r²SCAN+rVV10 gives Gd,Sc-codoped t-ZrO2 (P42/nmc) with 6.25% Gd and 6.25% Sc on the cation sublattice and 3.12% of O sites vacant for charge compensation (stress-free, one quasi-random Zr28Gd2Sc2O62 cell) an O effective coordination number of 3.5 and an average bond length of O of 2.168 Å. r²SCAN+rVV10 predicts that monoclinic (P21/c) HfO2 with In on 6.25% of the cation sites and Ta on 6.25% of the cation sites (stress-free, one quasi-random Hf28In2Ta2O64 cell) has an O effective coordination number of 3.4 and an average bond length of O of 2.123 Å. r²SCAN+rVV10 predicts that Ce-doped monoclinic Hf0.5Zr0.5O2 (P21/c) with 6.25% of cation sites substituted (clamped to the polar phase's (001) plane at -3% biaxial strain, in its own lowest orientation, one quasi-random Hf15Zr15Ce2O64 cell) has an O effective coordination number of 3.3 and an average bond length of O of 2.114 Å. r²SCAN+rVV10 gives Si-doped tetragonal Hf0.5Zr0.5O2 (P42/nmc) with 9.38% of the cation sites substituted (stress-free, one quasi-random Zr15Hf14Si3O64 cell) (remark: the tetragonal cell is distorted, and is tetragonal only on average) an O effective coordination number of 2.8 and an average bond length of O of 2.039 Å. r²SCAN+rVV10 predicts that Pca2₁ Hf0.5Zr0.5O2 with 6.25% Mg on cation sites, compensated by vacancies on 3.12% of O sites ((001) film at -2% biaxial strain, one quasi-random Hf15Zr15Mg2O62 cell) has an O effective coordination number of 3.4 and an average bond length of O of 2.114 Å. r²SCAN+rVV10 predicts that iron-doped Hf0.5Zr0.5O2, antipolar orthorhombic phase (Pbca), 6.25% of cation sites doped, 1.56% of oxygen sites vacant as compensation (stress-free, one quasi-random Hf15Zr15Fe2O63 cell) has an O effective coordination number of 3.4 and an average bond length of O of 2.131 Å. r²SCAN+rVV10 predicts that Ge-doped tetragonal Hf0.5Zr0.5O2 (P42/nmc) with 6.25% of the cation sites substituted (clamped to the polar phase's (111) plane at -1% biaxial strain, in its own lowest orientation, one quasi-random Hf15Zr15Ge2O64 cell) (remark: the tetragonal cell is distorted, and is tetragonal only on average) has an O effective coordination number of 3.1 and an average bond length of O of 2.099 Å. r²SCAN+rVV10 gives (Ga, Ta) co-doped monoclinic ZrO2 (P21/c) with 12.5% Ga and 12.5% Ta on the cation sites (stress-free, one quasi-random Zr24Ga4Ta4O64 cell) an O effective coordination number of 3.3 and an average bond length of O of 2.102 Å.